tetragonal Ba2YCu3O8 (barium yttrium copper oxide) (P4/mmm, tetragonal), barium-site lanthanum (La_Ba), 1 out of 4 by DFT-PBE -> unit cell dimension a 3.898 Å, c 11.58 Å, average of the 8 shortest interatomic distances from the doping site 2.625 Å, change in average atomic volume -1.052 %
trigonal ZnSnSeTe (P3m1, trigonal), tin-site aluminum (Al_Sn) (3-fold site), 1 out of 8 by rev-vdW-DF2 -> unit cell dimension a 4.151 Å, c 16.23 Å, average of the 3 shortest interatomic distances from the doping site 2.571 Å, change in average atomic volume -0.140 %
monoclinic WCrSi4 (tungsten chromium silicide) (C2/m, monoclinic) by DFT-PBEsol -> unit cell dimension a 8.278 Å, unit-cell edge length b 3.142 Å, c 6.253 Å
hcp Co (P63/mmc, hexagonal) by DFT-PBEsol -> unit cell dimension a 2.453 Å, c 3.962 Å, volumetric mass density 9.483 g cm⁻³, mean nearest-neighbour (NN) spacing 2.435 Å, minimum distance between any two atoms 2.435 Å; vs measured: a = 2.5, c = 4.1 Å (hexagonal), density 8.85 g/cm³ (ε, hexagonal)
Ga3Al5N8 (P3m1), Si substituting for Ga (site 1 of 3), 8.33% Si by DFT-PBEsol -> unit cell dimension a 3.139 Å, c 20.26 Å, average of the 4 shortest interatomic distances from the doping site 1.782 Å, change in average atomic volume -0.023 %
SnPtSe4 (tin platinum selenide), two-dimensional crystal by DFT-PBE -> unit cell dimension a 3.809 Å, unit-cell edge length b 6.581 Å, mean nearest-neighbour (NN) spacing 2.570 Å, geometric thickness (center to center of the outermost atoms) 3.018 Å, mean bond length at the Se site for 3-fold coordination 2.634 Å
Bi2TiWO8 (C2), N substituting for O (site 4 of 4), 12.5% N by DFT-PBE -> unit cell dimension a 7.199 Å, unit-cell edge length b 11.61 Å, c 5.107 Å, average distance from the impurity site to its closest neighbour 2.002 Å, change in average atomic volume 2.992 %
tetragonal PbBaO3 (I4/mcm, tetragonal), oxygen-site fluorine (F_O) (6-fold site), 8.33% F doping by DFT-PBEsol -> unit cell dimension a 6.023 Å, c 8.857 Å, average of the 2 shortest interatomic distances from the doping site 2.313 Å, change in average atomic volume 2.682 %
antifluorite Mg2Ge (Fm-3m, cubic), germanium-site antimony (Sb_Ge), 1 out of 8 by DFT-r2SCAN -> unit cell dimension a 6.406 Å, average of the 8 shortest interatomic distances from the doping site 2.929 Å, change in average atomic volume 2.514 %
HfNbC2 (P4/mmm), Zr substituting for Hf, 1 in 8 by DFT-r2SCAN -> unit cell dimension a 3.224 Å, c 4.552 Å, average of the 6 shortest interatomic distances from the doping site 2.294 Å, change in average atomic volume 0.316 %
rhombohedral Zn5Se4Te (R3m, rhombohedral), zinc-site aluminum (Al_Zn) (site 4 of 5), 6.67% Al doping by DFT (LDA) -> unit cell dimension a 4.040 Å, c 49.16 Å, average of the 4 shortest interatomic distances from the doping site 2.434 Å, change in average atomic volume 1.585 %
Pd3P2S8 (P-3m1) by PBE+D3(BJ) -> unit cell dimension a 6.793 Å, c 7.262 Å; vs measured: a = 6.836, c = 7.239 Å (trigonal, single crystal)